DFT results

Task: estimate the DFT (LDA) result for an ultrathin sheet of monoclinic ordered In0.25Ga0.75Se in Cm, #8 (2-layer) (remark: doubtful).
Answer: ionization potential 5.59 eV